First-principles data

| crystal | space group | case | functional | strain energy [meV per atom] | avg. in-plane stress (+ = tension) [GPa] |
|---|---|---|---|---|---|
| AlBN2 | Pm | +1.2% (001) biaxial strain | rev-vdW-DF2 | 2.608 | 3.815 |